Computed values

Ti2HgBr4 in No. 12, (010)-oriented surface, slab thickness = 6.9 Å / r²SCAN / ionization potential (IP): 4.55 eV
BaTiNiAs2, (100) film, about 12 Å thick, with Ta for the outermost Ti / r²SCAN / electronic DOS in a window of about ±0.2 eV centered on the Fermi energy: 0.311 states/eV per atom / spin polarization ratio near the Fermi energy: -0.27 % / highest spin moment of any atom: 0.548 μB